Calculated properties

| Compound | Space group | Functional | Result |
|---|---|---|---|
| Fe6Rh5Ir | Immm, no. 71 | r2SCAN | resistivity times mean free path along worst axis 11.6 ×10⁻¹⁶ Ω m²; spin polarisation of current 49 % |
| Y2RhCu | Amm2, no. 38 | r2SCAN | mean Bader basin volume (Y) 16.6 Å³; mean Bader basin volume (Rh) 28.8 Å³; mean Bader basin volume (Cu) 23.3 Å³ |
| IrIn6Bi2 | Amm2, no. 38 | r²SCAN+rVV10 | states at the Fermi level 0.44 per eV per atom |
| K2HfTe3O12 | R-3m, no. 166 | r2SCAN | formation energy -1.76 eV per atom |